Q: What does r2SCAN meta-GGA give for a Ga atom (bonded to 4 O; 2.30 Å from the defect) at interstitial H (charge -1; as a hydroxyl; nearest metals Ga at 2.3 Å, Zn at 2.5 Å, Ga at 2.7 Å, Ga at 2.8 Å and Zn at 3.0 Å) in low-density a-InGaZnO₄ (ρ = 4.75 g/cm³) (remark: such values missed their lab check; a learned potential made the glass; it may ionize in a larger cell; metals trap two of the electrons, and in HSE06 such forms are almost never as stable as charge +1; includes a lasting rearrangement of the glass)?
A: The ⁷¹Ga C_Q is -14.1 MHz and the electric field gradient asymmetry parameter is 0.14.